## electron-induced heterolysis of gas-phase B(OH2) into the B anion and the H2O cation
r2SCAN-D4//ωB97X-D3(BJ) results
remark: not checked against measurements; the neutral has a lower form
Eth (thermochemical, 0 K): 12.16 eV